Calculated properties

## CuMg(SeO4)2 (P21/c, #14), (011) face, O termination above O
DFT (r2SCAN) results
mean specific surface energy: 0.57 J m⁻²
energy separation of unfilled surface states below the conduction-band bottom: 0.51 eV
half the trace of the mean surface stress tensor (tensile positive): 0.8 N/m

## Cr3Si (Pm-3n), (110) surface, ending in Cr over Cr and Si and, on the other side, ending in Cr over Si
DFT (r2SCAN) results
mean specific surface energy: 2.71 J m⁻²
half the trace of the mean surface stress tensor (tensile positive): -2.1 N/m

## EuTl3 (Pm-3m, #221), (100) face, EuTl termination above 2 Tl and, on the other side, 2 Tl termination above EuTl
DFT (r2SCAN) results
mean specific surface energy: 0.59 J m⁻²
half the trace of the mean surface stress tensor (tensile positive): 0.7 N/m

## CaV4O8 (Cm), (001) surface, ending in half a plane of O over V, O, O and O and, on the other side, ending in half a plane of O over O and Ca
DFT (r2SCAN) results
mean specific surface energy: 1.15 J m⁻²
half the trace of the mean surface stress tensor (tensile positive): 0.3 N/m

## NpAl2 (Fd-3m, #227), (111) face, Np termination above Al and, on the other side, 3 Al termination above Np
DFT (r2SCAN) results
mean specific surface energy: 1.36 J m⁻²
half the trace of the mean surface stress tensor (tensile positive): 1.1 N/m

## Ca4Mg3Ag (P4/mmm, #123), (100) face, 4 Ca termination above Mg3Ag and, on the other side, Mg3Ag termination above 4 Ca
DFT (r2SCAN) results
mean specific surface energy: 0.73 J m⁻²
half the trace of the mean surface stress tensor (tensile positive): 0.6 N/m

## Mn2FeB2 (P4/mbm, #127), (110) face, Mn termination above 2 Fe and, on the other side, B termination above Mn2B2
DFT (r2SCAN) results
mean specific surface energy: 3.22 J m⁻²
half the trace of the mean surface stress tensor (tensile positive): 3.0 N/m

## Mo5SiB2 (I4/mcm), (110) surface, ending in half a plane of Mo over Mo2Si2 and, on the other side, ending in half a plane of Mo over B
DFT (r2SCAN) results
mean specific surface energy: 3.10 J m⁻²
half the trace of the mean surface stress tensor (tensile positive): 3.2 N/m

## L12 YPt3, (110) face, YPt termination above 2 Pt and, on the other side, 2 Pt termination above YPt
DFT (r2SCAN) results
mean specific surface energy: 1.96 J m⁻²
half the trace of the mean surface stress tensor (tensile positive): 1.1 N/m

## ScTi2Cu4 (I4/mmm), (001) surface, ending in Sc over Cu and, on the other side, ending in Cu over Cu and Ti
DFT (r2SCAN) results
mean specific surface energy: 1.87 J m⁻²
half the trace of the mean surface stress tensor (tensile positive): 1.8 N/m

## Sc3PdPt2In3 (P-62m), (11-21) surface, ending in 2 Pt over 2 Sc and, on the other side, ending in Pd over In
DFT (r2SCAN) results
mean specific surface energy: 1.24 J m⁻²
half the trace of the mean surface stress tensor (tensile positive): 1.2 N/m

## Y5ScMg4 (P4/mmm, #123), (001) face, Mg termination above Y, Mg, Y, Mg and Y and, on the other side, Y termination above Sc
DFT (r2SCAN) results
mean specific surface energy: 0.90 J m⁻²
half the trace of the mean surface stress tensor (tensile positive): 1.0 N/m